DFT results

DFT-HSE06 gives tetragonal Rb₃NiO₂ (rubidium nickel oxide) [P4₂/mnm] a calculated widest gap near the Fermi level of 2.312 eV, a calculated gap between filled and empty levels of 2.312 eV and a largest spin moment on one atom of 0.950 μB. DFT (LDA) gives a neutral silicon antisite on the titanium site in orthorhombic TiHfSi₂O₈ [Immm] (48-atom cell) a calculated widest gap near the Fermi level of 1.387 eV and a calculated gap between filled and empty levels of 1.387 eV. DFT-HSE06 predicts that monoclinic Sr₃CaHf₄O₁₂ (strontium calcium hafnium oxide) [Pm] has a calculated widest gap near the Fermi level of 5.912 eV and a calculated gap between filled and empty levels of 5.912 eV. DD-RSH-CAM gives cubic Mg-Ti-Ir-Al compound MgTiIrAl [F4̄3m] a calculated widest gap near the Fermi level of 1.381 eV and a calculated gap between filled and empty levels of 1.381 eV. DFT-HSE06 predicts that monoclinic Ba₃NF₃ [P2₁/m] has a calculated widest gap near the Fermi level of 2.302 eV and a calculated gap between filled and empty levels of 2.302 eV. r2SCAN+D3(BJ) predicts that Mg2Cd4SSe5 [Pm] has a calculated widest gap near the Fermi level of 1.636 eV and a calculated gap between filled and empty levels of 1.636 eV. DD-RSH-CAM gives rhombohedral Fr₄ZnP₂ (francium zinc phosphide) [R3̄m] a calculated widest gap near the Fermi level of 1.430 eV and a calculated gap between filled and empty levels of 1.430 eV. HISS predicts that rhombohedral CdBi₂PbO₆ (cadmium bismuth lead oxide) [R3] has a calculated widest gap near the Fermi level of 3.787 eV and a calculated gap between filled and empty levels of 3.787 eV. DFT-HSE06 predicts that a neutral titanium vacancy defect in orthorhombic PbTi₂O₅ (lead titanium oxide) [Pmmn] (32-atom cell) has a calculated widest gap near the Fermi level of 1.624 eV and a calculated gap between filled and empty levels of 1.624 eV. vdW-DF2 gives a substitutional cadmium impurity at the chromium site in monoclinic MnCrF₅ (manganese chromium fluoride) [C2/c] (25% Cd) a calculated widest gap near the Fermi level of 1.080 eV and a calculated gap between filled and empty levels of 0.000 eV. r2SCAN+D3(BJ) gives trigonal KAgRuF₆ (potassium silver ruthenium fluoride) [P312] a calculated widest gap near the Fermi level of 1.631 eV and a calculated gap between filled and empty levels of 0.557 eV. DFT-PBEsol gives a neutral lithium antisite on the cadmium site (site 2 of 2) in tetragonal LiCd₂AlSe₄ (lithium cadmium aluminum selenide) [I4̄] (40-atom cell) a calculated widest gap near the Fermi level of 1.760 eV and a calculated gap between filled and empty levels of 0.000 eV.